First-principles data

We ran r²SCAN on orthorhombic Hf₂CoB₂ (space group Cmmm, #65) and found that its energy of formation is -0.75 eV/atom.
We ran r2SCAN+rVV10 shifted to the HSE06 gap on orthorhombic RbBBr₄ (space group Cmcm, #63) and found that its refractive index at long wavelengths is 1.71, its electronic permittivity is 2.93, its refractive index at 589 nm is 1.74, its birefringence at long wavelengths is 0.011, its birefringence at 589 nm is 0.011 and its Abbe number is 40.
We ran r²SCAN on tetragonal Sr₂PtCu₃Ge₄ (space group P4̄m2, #115) and found that its reflectance (450 nm) is 31 %, its reflectance (550 nm) is 59 %, its reflectance (633 nm) is 69 % and its reflectance (650 nm) is 70 %.
When CaMnRhGe2 (space group I-4m2) is calculated with r²SCAN, the states at the Fermi level is 0.45 per eV per atom.
We ran r²SCAN on hexagonal Y₄GaC₂S (space group P6̄m2, #187) and found that its wavelength (dip in reflectance) is 400 nm and its reflectance (dip in reflectance) is 24 %.
When monoclinic C₁₆H₁₄N₈S₂ (space group P2₁/c, #14) is calculated with r2SCAN+rVV10, the electrons per atom (filled shells, C 2p) is 2.8, the band centre from the valence band top (filled shells, C 2p) is -4.82 eV, the electrons per atom (filled shells, H 1s) is 0.7, the band centre from the valence band top (filled shells, H 1s) is -5.64 eV, the electrons per atom (filled shells, N 2p) is 3.2 and the band centre from the valence band top (filled shells, N 2p) is -4.64 eV.
When AgIn7 (space group Fm-3m) is calculated with r²SCAN, the reflectance (450 nm) is 89 %, the reflectance (550 nm) is 91 %, the reflectance (633 nm) is 90 % and the reflectance (650 nm) is 90 %.
When trigonal BaGeTeO₆ (space group P3̄1c, #163) is calculated with r²SCAN, the elastic constant (C11) is 233 GPa, the elastic constant (C12) is 99.6 GPa, the elastic constant (C13) is 53.8 GPa, the elastic constant (C33) is 133 GPa, the elastic constant (C44) is 38.2 GPa and the elastic constant (C15) is 18.6 GPa.
We ran r2SCAN+rVV10 on rhombohedral TlAgB₂Cl₈ (space group R3̄, #148) and found that its mean Bader basin volume (Tl) is 29.2 Å³, its mean Bader basin volume (Ag) is 19.6 Å³, its mean Bader basin volume (B) is 2.5 Å³ and its mean Bader basin volume (Cl) is 26.9 Å³.
When tetragonal Na₂Tl₃I₃Br₂ (space group I4/mmm, #139) is calculated with r2SCAN shifted to the HSE06 gap with spin–orbit coupling, the refractive index at 589 nm (across c) is 2.37 and the refractive index at 589 nm (along c) is 2.23.
When triclinic C₁₀H₇F₂N₃O (space group P1̄, #2) is calculated with r2SCAN+rVV10, the elastic constant (C24) is 5.6 GPa, the elastic constant (C25) is -0.4 GPa, the elastic constant (C26) is -9.2 GPa, the elastic constant (C34) is 2.0 GPa, the elastic constant (C35) is 3.0 GPa and the elastic constant (C36) is 1.0 GPa.
When La2CoGe2 (space group C2/m) is calculated with r²SCAN, the largest spin moment within a sphere is 1.52 μB.
When orthorhombic Cr₂RhIr₅ (space group Amm2, #38) is calculated with r²SCAN, the density is 17.8 g/cm³.
We ran HSE on monoclinic Ca₇Si₃N₂ (space group P2/m, #10) and found that its calculated band gap is 0.00 eV.
When orthorhombic V₆GaSn (space group Amm2, #38) is calculated with r²SCAN, the states at the Fermi level is 0.72 per eV per atom.
When RhAu2Zn5 (space group I4/mmm) is calculated with r²SCAN, the colour CIELAB (L*) is 80, the colour CIELAB (a*) is 3, the colour CIELAB (b*) is 8 and the colour CIELAB (C*) is 8.
We ran r²SCAN on cubic Ce₃Al (space group Pm3̄m, #221) and found that its electrons per atom (filled shells, Ce 5d) is 2.4, its band centre from the Fermi level (filled shells, Ce 5d) is -1.29 eV, its electrons per atom (filled shells, Ce 4f) is 1.1, its band centre from the Fermi level (filled shells, Ce 4f) is -0.45 eV, its electrons per atom (filled shells, Al 3p) is 1.9 and its band centre from the Fermi level (filled shells, Al 3p) is -1.31 eV.
We ran r²SCAN on LaScNi4Ga2 (space group P-6m2) and found that its elastic constant (C11) is 192 GPa, its elastic constant (C12) is 94.4 GPa, its elastic constant (C13) is 61.4 GPa, its elastic constant (C33) is 133 GPa and its elastic constant (C44) is 22.5 GPa.
When rhombohedral SmBiNi₂O₆ (space group R3, #146) is calculated with r2SCAN+U, the mean Bader charge (Sm) is 2.23 e, the mean Bader charge (Bi) is 2.50 e, the mean Bader charge (Ni) is 1.31 e and the mean Bader charge (O) is -1.23 e.
When orthorhombic Y₃Ru₂Ga₃ (space group Cmcm, #63) is calculated with r²SCAN, the electrons per atom (filled shells, Ga 4p) is 2.3 and the band centre from the Fermi level (filled shells, Ga 4p) is -2.39 eV.
When orthorhombic AgZn₅Al₂ (space group Pbam, #55) is calculated with r²SCAN, the volume is 15.2 Å³/atom.
When orthorhombic InTiF₅ (space group Immm, #71) is calculated with r2SCAN with spin–orbit coupling, the valence spin splitting is 0.00 meV, the valence spin splitting coefficient α is 0.00 eV Å, the conduction spin splitting is 0.00 meV and the conduction spin splitting coefficient α is 0.00 eV Å.
We ran r2SCAN+rVV10 on triclinic C₉H₆N₂O₅ (space group P1̄, #2) and found that its electron density of states mass is 6.6 m_e, its effective density of conduction states at 300 K is 4.2e+20 per cm³, its distance to the next conduction band is 0.22 eV, its hole mass is 8.3 m_e, its hole density of states mass is 8.4 m_e and its effective density of valence states at 300 K is 6.1e+20 per cm³.
When KTi4Cl11 (space group P1) is calculated with r2SCAN+U, the mean Bader basin volume (K) is 24.6 Å³, the mean Bader basin volume (Ti) is 10.4 Å³ and the mean Bader basin volume (Cl) is 30.7 Å³.